First-principles data

BaSn3S6 in P21/m by r2SCAN+rVV10 -> mean electron mass 0.70 electron masses
CsLiGd2S4 in Cmcm by r2SCAN+rVV10 -> mean electron mass 0.69 electron masses
MnAl2TeO8 in Cmmm by r2SCAN+U -> mean electron mass 4.40 electron masses
AgPd2O3 in P-3m1 by r²SCAN -> mean electron mass 0.68 electron masses
K2MnSe2 in Ibam by r2SCAN+rVV10 -> mean electron mass 0.42 electron masses
LiAu2F8 in C2/m by r2SCAN+rVV10 -> mean electron mass 4.10 electron masses
Ra3Cr2H12 in P-3m1 by r²SCAN -> mean electron mass 1.60 electron masses
CaZnF4 in Cmc21 by r²SCAN -> mean electron mass 0.59 electron masses
KTbTeSe in R3m by r2SCAN+rVV10 -> mean electron mass 0.50 electron masses
MnFe(PO4)2 in Pmn21 by r2SCAN+U -> mean electron mass 1.80 electron masses
C16H10O6 in P21/c by r2SCAN+rVV10 -> mean electron mass 4.70 electron masses
HoSCl in Pmmn by r2SCAN+rVV10 -> mean electron mass 0.75 electron masses